Crystal, Space group, System, Theory, Result
alpha-Al2O3, R-3c, "C on O's site next to Cl on O's site, charge 0, spin 1/2, about C1 symmetry", DD-PBE0 on HSE06 geometries, net spin on all the Al atoms 0.10 electrons; net spin on all the C atoms 0.74 electrons; net spin on all the Cl atoms 0.06 electrons; net spin on all the O atoms 0.11 electrons
wurtzite aluminum nitride, "P6_3mc, no. 186", "complex of aluminum-site yttrium and a vacant nitrogen site, charge +2, spin 1/2, about Cs symmetry", PBEsol on HSE06 geometries, net spin on all the Al atoms 0.54 electrons; net spin on all the N atoms 0.27 electrons; net spin on all the Y atoms 0.20 electrons